Calculated properties

Crystal	Symmetry	Case	Method	Remark	Result
CoZr2Sc	#62	(100) slab, 9.2 Å film	MACE-MPA-0 (machine-learned potential)	-	surface energy per unit area 1.68 J m⁻²
WMoAgLaO8	#82	-	r2SCAN	-	V/N 14.0 A^3/atom
CrPS3Te	C2/m	sheet, 2 layers	rVV10	-	conduction band minimum below the vacuum level 5.43 eV
Pt2IrNb3	#123	-	HISS	-	calculated bandgap energy 0.00 eV
Pt2Cu3Al2	R3m	(11-20) surface, 6.9 Å film	HSE06	-	work function φ 4.55 eV
columbium	#66	(001) slab, 14.4 Å film	HSE12s+SOC	-	D(E) averaged from about 0.2 eV below to about 0.2 eV above EF 1.011 states/eV per atom
NiMnS4	-	P(S) defect (next to 1 Mn and 2 Ni) in a sheet, 1 in 24	HSE06	-	net magnetic moment of the simulation cell (spin only) 19 μB; largest local magnetic moment (spin contribution) 3.393 μB
K2CdGeSeS3	Cm	-	r2SCAN	-	formation enthalpy -1.01 eV/atom
ZrSSe	Pmn21	sheet, 5 layers	r2SCAN+D3(BJ)	-	energy of cleavage 0.34 J m⁻²
AlTi2	#194	-	MEAM (force field)	-	V/N 17.3 A^3/atom
SnIrY	#62	Cu(Ir) defect, 1 in 8	PBEsol	-	D(E) averaged from about 0.4 eV below to about 0.4 eV above EF 0.562 states/eV per atom
RhMgSr2O6	#148	Na(Sr) defect, 1 in 6	PBEsol	not the ground state; doubtful	unit-cell parameter a 5.543 Å; length of lattice vector c 13.38 Å; average bond length at the dopant site (12 nearest neighbors) 2.781 Å; ΔV/V (per-atom volumes) -0.951 %
double perovskite strontium aluminum tantalate	#225	-	DD-PBE0	-	calculated largest spacing between adjacent energy levels near the Fermi level 5.669 eV; calculated occupied-unoccupied gap 5.669 eV
TaZrC2	#129	(100) slab, 9.6 Å film	HSE06	-	work function φ 3.46 eV
Ni5Mo	#216	-	HSE06	-	D(E) averaged from about 0.4 eV below to about 0.4 eV above EF 0.627 states/eV per atom
InMn4Zr	#216	Ti(Zr) defect, 1 in 4	PBEsol	-	D(E) averaged from about 0.4 eV below to about 0.4 eV above EF 1.272 states/eV per atom; spin polarization near EF 24.24 %; net magnetic moment of the simulation cell (spin only) 7.524 μB; largest local magnetic moment (spin contribution) 0.948 μB